Computed values

1. GeAs₂Te₄ in No. 166: Slack's formula on r2SCAN+rVV10's elastic constants κ_lat at 300 K from Slack's equation 5.6 W/(m·K)
2. BaP₃ in No. 12: Slack's formula on r2SCAN+rVV10's elastic constants κ_lat at 300 K from Slack's equation 4.7 W/(m·K)
3. calcite-type AlBO₃ in No. 167: Slack's formula on PBEsol's elastic constants κ_lat at 300 K from Slack's equation 43.6 W/(m·K)
4. ordered KW₁.₅Mo₁.₅Se₃ in No. 174: Slack's formula on r2SCAN's elastic constants κ_lat at 300 K from Slack's equation 1.1 W/(m·K)
5. CoPS in No. 29: Slack's formula on r2SCAN's elastic constants κ_lat at 300 K from Slack's equation 56.4 W/(m·K)
6. hexagonal CsCdBr₃: Slack's formula on r2SCAN+rVV10's elastic constants κ_lat at 300 K from Slack's equation 0.2 W/(m·K); vs experiment: thermal conductivity = 0.3 W/(m K) (hexagonal, 298 K)
7. Cs₂MgSn in No. 63: Slack's formula on r2SCAN's elastic constants κ_lat at 300 K from Slack's equation 0.4 W/(m·K)
8. K₂CaSnTe₄ in No. 121: Slack's formula on r2SCAN+rVV10's elastic constants κ_lat at 300 K from Slack's equation 0.5 W/(m·K)
9. NpF₅ in No. 87: Slack's formula on r2SCAN's elastic constants κ_lat at 300 K from Slack's equation 0.8 W/(m·K)
10. Ba2LaAl2NbO9 in P-3m1: Slack's formula on r2SCAN's elastic constants κ_lat at 300 K from Slack's equation 16.5 W/(m·K)
11. CsPbSb in Imm2: Slack's formula on r2SCAN+rVV10's elastic constants κ_lat at 300 K from Slack's equation 1.1 W/(m·K)
12. FrCsSe2 in Imm2: Slack's formula on r2SCAN's elastic constants κ_lat at 300 K from Slack's equation 0.1 W/(m·K)
13. KNaCu2O4 in Pmmn: Slack's formula on r2SCAN+rVV10's elastic constants κ_lat at 300 K from Slack's equation 0.7 W/(m·K)
14. Tl₄BaSnTe₄ in No. 166: Slack's formula on r2SCAN+rVV10's elastic constants κ_lat at 300 K from Slack's equation 0.8 W/(m·K)
15. SrTa₂O₆ in No. 123: Slack's formula on r2SCAN's elastic constants κ_lat at 300 K from Slack's equation 14.4 W/(m·K)
16. BaZn2(PO4)2 in P321: Slack's formula on r2SCAN's elastic constants κ_lat at 300 K from Slack's equation 0.7 W/(m·K)